Computed values

- MoO2(acac)2 on Si-precovered Mo(321) (5.4 Si per nm²), 1.67 nm² cell, acac: acetylacetonate: r2SCAN+rVV10//rev-vdW-DF2 (remark: the same calculation in rev-vdW-DF2 missed its lab check on clean surfaces) E_ads (negative if bound) -4.50 eV
- SiMe4 adsorbed on bare InP(110), coverage 0.68 per nm², intact: RPBE-D3//r2SCAN+rVV10 (remark: the same calculation in r2SCAN+rVV10 missed its lab check) adsorption energy E_ads (negative = exothermic) -0.41 eV
- CH3Br on W(110): optB88-vdW//rev-vdW-DF2 (remark: the same calculation in rev-vdW-DF2 missed its lab check) E_ads (negative if bound) -0.84 eV, formation energy relative to CH4(g), HBr(g) and H2(g) -0.11 eV
- H2O2 on pristine rutile-type SnO2(110), intact molecule, surface coverage 0.78 nm^-2: ωB97M-V//r2SCAN+rVV10 (remark: depends on the slab's thickness; at best metastable, as a reacted form is lower in r2SCAN+rVV10) adsorption energy E_ads (negative = exothermic) -1.64 eV
- MoF6 on clean GaAs(110), intact molecule, surface coverage 0.74 nm^-2: ωB97M-V//r2SCAN+rVV10 (remark: the same calculation in r2SCAN+rVV10 missed its lab check) adsorption energy E_ads (negative = exothermic) -0.77 eV
- Si3H8 on the Si-terminated PtSi(011) surface (axes b < a < c) with a precoverage of 5.1 F per nm², simulation cell of 1.58 nm² in the surface plane: optB88-vdW//rev-vdW-DF2 (remark: the same calculation in rev-vdW-DF2 missed its lab check on clean surfaces; it may split as it lands) E_ads (negative if bound) -0.66 eV, coverage-induced change in adsorption energy from the clean surface (positive if weaker) -0.06 eV
- C2H4 on bare θ-TaN(0001) with an Ta outermost layer, intact molecule, surface coverage 1.12 nm^-2: r2SCAN+rVV10 (remark: this method missed its lab check; the surface is metastable, as it has a lower form) adsorption energy E_ads (negative = exothermic) -2.92 eV
- SiBr2 on Si-precovered (15.6 nm⁻²), Si-terminated NbSi2(10-12), simulation cell of 1.53 nm² in the surface plane: rev-vdW-DF2 (remark: this method missed its lab check on clean surfaces; the surface itself rearranges; an adsorbed state may be short-lived; the layer has a lower arrangement that the search missed; the layer is metastable) E_ads (negative if bound) -2.54 eV
- Ru(dmpd)2 adsorbed on Ru(10-15) precovered with 5.9 O per nm², 1.69 nm² cell, dmpd: 2,4-dimethylpentadienyl: r2SCAN+rVV10//rev-vdW-DF2 (remark: the same calculation in rev-vdW-DF2 missed its lab check on clean surfaces; the layer rearranges into a higher form than its reference, and a lower one may exist; the search may have missed a lower arrangement of the layer) E_ads (negative if bound) -3.38 eV
- Si2Cl6 adsorbed on Ni/Si-terminated NiSi(111) precovered with 5.2 Cl per nm², 1.16 nm² cell: r2SCAN+rVV10//rev-vdW-DF2 (remark: the same calculation in rev-vdW-DF2 missed its lab check on clean surfaces) E_ads (negative if bound) -0.51 eV, coverage-induced change in adsorption energy from the clean surface (positive if weaker) 0.07 eV
- InMe3 adsorbed on GaN(0001), with H on three in four of the top Ga atoms, intact molecule, surface coverage 0.95 nm^-2: ωB97M-V//r2SCAN+rVV10 (remark: not checked against measurements; the slab has an unscreened polarization field; at best metastable, as a reacted form is lower in r2SCAN+rVV10; a bond of the surface opens) adsorption energy E_ads (negative = exothermic) -1.43 eV
- Ti(OiPr)4 adsorbed on bare Al(111), coverage 0.69 per nm², intact: vdW-DF2 (remark: the same calculation in r2SCAN+rVV10 missed its lab check) adsorption energy E_ads (negative = exothermic) -1.31 eV
- O3 adsorbed on α-cristobalite SiO2(101) with 4.9 Si-H per nm², coverage 0.61 per nm², intact: r2SCAN+rVV10 (remark: not checked against measurements; at best metastable, as a reacted form is lower in r2SCAN+rVV10) adsorption energy E_ads (negative = exothermic) -0.25 eV
- CoCp(CO)2 adsorbed on a free monolayer of WSe2, intact molecule, surface coverage 0.66 nm^-2: rev-vdW-DF2//r2SCAN+rVV10 (remark: not checked against measurements) adsorption energy E_ads (negative = exothermic) -0.45 eV
- tBuOH adsorbed on bare monoclinic ZrO2(-111), coverage 0.75 per nm², intact: rev-vdW-DF2//r2SCAN+rVV10 (remark: at best metastable, as a reacted form is lower in r2SCAN+rVV10) adsorption energy E_ads (negative = exothermic) -1.40 eV
- N2O adsorbate on bixbyite In2O3(111) bearing 3.4 bridging F per nm² from fluorination, intact molecule, surface coverage 0.56 nm^-2: HSE06-D3//r2SCAN+rVV10 (remark: not checked against measurements) adsorption energy E_ads (negative = exothermic) -0.42 eV
- WCl6 adsorbed on Si-terminated tetragonal WSi2(112) precovered with 7.2 H per nm², 1.24 nm² cell: optB88-vdW//rev-vdW-DF2 (remark: the same calculation in rev-vdW-DF2 missed its lab check on clean surfaces; the layer rearranges into a higher form than its reference, and a lower one may exist; a ligand has nearly left the adsorbed molecule) E_ads (negative if bound) -1.97 eV
- Rh(acac)(cod) adsorbed on Rh(111) precovered with 11.4 Al per nm², 1.57 nm² cell, acac: acetylacetonate, cod: 1,5-cyclooctadiene: RPBE//rev-vdW-DF2 (remark: the same calculation in rev-vdW-DF2 missed its lab check on clean surfaces; a bond is so stretched that an adsorbate may be little more than its pieces; the layer has a lower arrangement that the search missed; the search may have missed a lower arrangement of the layer) E_ads (negative if bound) -1.82 eV
- CH4 adsorbed on Si-terminated tetragonal MoSi2(112) precovered with 6.5 CH3 per nm², 1.24 nm² cell: optB88-vdW//rev-vdW-DF2 (remark: the same calculation in rev-vdW-DF2 missed its lab check on clean surfaces; the surface itself rearranges; the layer has a lower arrangement that the search missed; may include a further rebuilding of the surface) E_ads (negative if bound) -0.19 eV, coverage-induced change in adsorption energy from the clean surface (positive if weaker) -0.01 eV
- SiH2F2 adspecies on the Si termination of Mo5Si3(110): RPBE//rev-vdW-DF2 (remark: the same calculation in rev-vdW-DF2 missed its lab check) E_ads (negative if bound) -0.56 eV, formation energy relative to HF(g), SiH4(g) and H2(g) -2.78 eV
- NO adsorbed on the chlorine-terminated Si0.5Ge0.5(100) surface with a (2×1) dimer reconstruction and a single Cl on each dimer atom, intact molecule, surface coverage 0.82 nm^-2: HSE06-D3//r2SCAN+rVV10 (remark: not checked against measurements; the gap nearly closes, so it's sensitive to the cell and method; one random arrangement of the alloy; at best metastable, as a reacted form is lower in r2SCAN+rVV10) adsorption energy E_ads (negative = exothermic) -0.08 eV
- PH3 adsorbed on fluorinated MgO(111), with 13.1 bridging F per nm², coverage 1.09 per nm², intact: r2SCAN+rVV10 (remark: not checked against measurements) adsorption energy E_ads (negative = exothermic) -0.14 eV
- CH2CCH2 on IrSi(011) (axes b < a < c), Si termination, precovered with 16.5 Si per nm², simulation cell of 1.57 nm² in the surface plane: r2SCAN+rVV10//rev-vdW-DF2 (remark: the same calculation in rev-vdW-DF2 missed its lab check on clean surfaces; the surface itself rearranges) E_ads (negative if bound) -2.83 eV, coverage-induced change in adsorption energy from the clean surface (positive if weaker) -0.49 eV
- SiBr2 adsorbed on Sc/Si-terminated ScSi(010) (axes c < a < b): optB88-vdW//rev-vdW-DF2 (remark: the same calculation in rev-vdW-DF2 missed its lab check) E_ads (negative if bound) -3.47 eV, formation energy relative to HBr(g), SiH4(g) and H2(g) -3.74 eV
- SiH3CH3 on the Co/Si-terminated (100) surface of CoSi at an initial Cl coverage of 8.5 atoms nm⁻², simulation cell of 1.17 nm² in the surface plane: rev-vdW-DF2 (remark: this method missed its lab check on clean surfaces; the surface itself rearranges) E_ads (negative if bound) -0.27 eV
- aniline adsorbed on graphite(0001), intact molecule, surface coverage 0.77 nm^-2: RPBE-D3//r2SCAN+rVV10 adsorption energy E_ads (negative = exothermic) -0.55 eV
- MoO2Br2 adsorbed on a silicon-terminated Mo3Si(110) slab precovered with 16.3 oxygen atoms per nm², simulation cell of 1.35 nm² in the surface plane: RPBE//rev-vdW-DF2 (remark: the same calculation in rev-vdW-DF2 missed its lab check on clean surfaces; the surface itself rearranges; the layer rearranges into a lower form than its reference; it may split as it lands; the layer has a lower arrangement that the search missed; the search may have missed a lower arrangement of the layer; may include a further rebuilding of the surface) E_ads (negative if bound) -1.76 eV
- MoCl5 on pristine rutile-type TiO2(110), intact molecule, surface coverage 0.87 nm^-2: rev-vdW-DF2//r2SCAN+rVV10 (remark: not checked against measurements; depends on the slab's thickness; at best metastable, as a reacted form is lower in r2SCAN+rVV10) adsorption energy E_ads (negative = exothermic) -0.83 eV
- NO adsorbed on Ge(100)-(2×1), with one Cl on each dimer atom, coverage 0.78 per nm², intact: r2SCAN+rVV10 (remark: not checked against measurements; at best metastable, as a reacted form is lower in r2SCAN+rVV10) adsorption energy E_ads (negative = exothermic) -0.15 eV
- CF4/Ti(0001), clean surface, intact molecule, surface coverage 0.84 nm^-2: r2SCAN+rVV10 (remark: this method missed its lab check; the program warned about an electronic state; the slab's magnetism is unchecked; the slab's magnetism is probably much exaggerated) adsorption energy E_ads (negative = exothermic) -0.16 eV
- SiH3N(CH3)2 adsorbed on Si-terminated C54-TiSi2(111) precovered with 8.8 CH3 per nm², 1.36 nm² cell: r2SCAN+rVV10//rev-vdW-DF2 (remark: the same calculation in rev-vdW-DF2 missed its lab check on clean surfaces; the surface itself rearranges; an adsorbed state may be short-lived; it may split as it lands; may include a further rebuilding of the surface) E_ads (negative if bound) -0.35 eV
- H2 adsorbed on hydroxylated bixbyite Y2O3(111), with 3.1 bridging OH per nm², coverage 0.52 per nm², intact: ωB97M-V//r2SCAN+rVV10 (remark: not checked against measurements) adsorption energy E_ads (negative = exothermic) -0.14 eV